{"compound": "K4BeP2", "space_group": "R-3m", "method": "GGA-PBEsol", "heat of formation [eV per atom]": -0.4}
{"compound": "ordered Sn0.4Si0.1Ge0.5", "space_group": "No. 44", "method": "r2SCAN+rVV10", "heat of formation [eV per atom]": 0.1}